Simulation summary

Q: What does r²SCAN give for the (110) face of GaAsO$_{4}$ (No. 20) (15.0 Å film)?
A: The calculated energy gap is 4.00 eV.

Task: estimate the r²SCAN result for O on the C site (OC) in TaMo$_{4}$CN$_{4}$ (No. 156) (1 in 4).
Answer: substitution energy -0.41 eV

Q: What does r²SCAN give for a neutral Y-site vacancy (VY) (site 1 of 3) in Y$_{7}$Rh$_{3}$ (No. 186) (40-atom cell)?
A: The average outward displacement of the defect's nearest neighbors is -0.737 angstrom and the greatest distance moved by any host atom is 0.737 angstrom.

Q: What does r²SCAN give for P on the S site (PS) in Y$_{5}$Se$_{5}$S$_{2}$ (No. 12) (1 in 6)?
A: The average DOS within approximately ±0.4 eV of the Fermi level is 0.140 states/eV per atom.